In the lab, SrBi2O6 (P-31m) shows an optical gap of 2.0 eV (diffuse reflectance). When SrBi2O6 (P-31m, trigonal) is calculated with GLLB-SC, the theoretical bandgap E_g from the GLLB-SC potential is 3.52 eV. We ran GLLB-SC on BaPb2TeSe2 (P-3m1, trigonal) and found that its theoretical bandgap E_g from the GLLB-SC potential is 2.28 eV. When CaPbCdF6 (P-3m1) is calculated with GLLB-SC, the theoretical bandgap E_g from the GLLB-SC potential is 5.04 eV.